- InMo3Se3 [P63/m]: r²SCAN heat of formation -0.52 eV per atom
- orthorhombic CaSrGe [#62]: r²SCAN heat of formation -0.73 eV per atom
- orthorhombic HgSbP [#24]: r²SCAN heat of formation 0.08 eV per atom
- orthorhombic Ag3SbO4 [#20]: r²SCAN+rVV10 heat of formation -0.81 eV per atom
- tetragonal LiSbSe2 [#141]: r²SCAN heat of formation -0.71 eV per atom
- tetragonal CrRb2F6 [#139]: r²SCAN heat of formation -3.04 eV per atom
- orthorhombic V2HfO6 [#60]: r²SCAN+U heat of formation -2.93 eV per atom
- hexagonal Ti2GeN [#194]: r²SCAN heat of formation -1.30 eV per atom